Simulation summary

Cu₃Pt₂Ag₄ intermetallic [#42] by BEEF-vdW (remark: doubtful: it includes the strain energy of another functional's geometry) → energy of mixing from Pt5Ag4 and Cu5Ag4 in the I4/mmm structure -43.61 meV/atom
Cu4PtAg4 [I4/mmm] by PBEsol (remark: doubtful: the cell and its end members may not have kept one structure) → energy of mixing from Pt5Ag4 and Cu5Ag4 in the I4/mmm structure -34.94 meV/atom